{"formula": "niobium nitride (Nb4N5)", "sg": "I4/m, tetragonal", "case": "Ag_Nb, sublattice concentration 1/16", "xc": "HSE06 hybrid DFT", "remark": "doubtful: the cell isn't fully relaxed", "density of states N(E) averaged over approximately EF ± 0.4 eV [states/eV per atom]": 0.106}
{"formula": "Fe4CoAl2", "sg": "R-3m", "case": "neutral Al-on-Fe antisite (next to 4 Al, 3 Co and 7 Fe), 28-atom cell", "xc": "r2SCAN meta-GGA", "density of states N(E) averaged over approximately EF ± 0.4 eV [states/eV per atom]": 0.597, "spin polarisation near the Fermi level [%]": -34.45, "total spin magnetic moment of the cell [Bohr magnetons]": 40.41, "maximum site-projected spin moment [Bohr magnetons]": 2.719}
{"formula": "magnesium ruthenium arsenide (MgRuAs)", "sg": "Pnma, orthorhombic", "case": "Va_As⁰, 24-atom simulation cell", "xc": "DFT (PBEsol)", "density of states N(E) averaged over approximately EF ± 0.4 eV [states/eV per atom]": 0.467}
{"formula": "YScAg4 intermetallic", "sg": "Cmmm, orthorhombic", "case": "Sc_Ag⁰ (next to 5 Ag, 3 Sc and 2 Y), 36-atom simulation cell", "xc": "HSE06 hybrid DFT", "density of states N(E) averaged over approximately EF ± 0.4 eV [states/eV per atom]": 0.369}
{"formula": "CuAl4 intermetallic", "sg": "I4/mmm, tetragonal", "case": "Ge_Al (next to 8 Al and 4 Cu), Ge doping level: 12.5%", "xc": "r2SCAN meta-GGA", "density of states N(E) averaged over approximately EF ± 0.4 eV [states/eV per atom]": 0.326}
{"formula": "ordered In0.5Al0.5As", "sg": "Amm2, orthorhombic", "case": "Si_As (next to 1 As), sublattice concentration 1/18", "xc": "N12", "density of states N(E) averaged over approximately EF ± 0.4 eV [states/eV per atom]": 0.309}
{"formula": "CsCl-type MnPd", "xc": "v2-sregTM", "remark": "not the ground state", "density of states N(E) averaged over approximately EF ± 0.4 eV [states/eV per atom]": 0.506, "spin polarisation near the Fermi level [%]": -39.12, "maximum site-projected spin moment [Bohr magnetons]": 3.999, "expt.": "MnPd (P4/mmm): ordered moment = 4.4 μB (for Mn, neutron diffraction)"}
{"formula": "RuCd6", "sg": "Fm-3m", "xc": "r2SCAN meta-GGA", "density of states N(E) averaged over approximately EF ± 0.4 eV [states/eV per atom]": 0.408}